First-principles data

1. CaCu4Sn (No. 216): r2SCAN meta-GGA ΔEf -0.20 eV atom⁻¹
2. MgZn3Se4 (No. 121): HSE06 hybrid DFT calculated minimum direct band gap 2.68 eV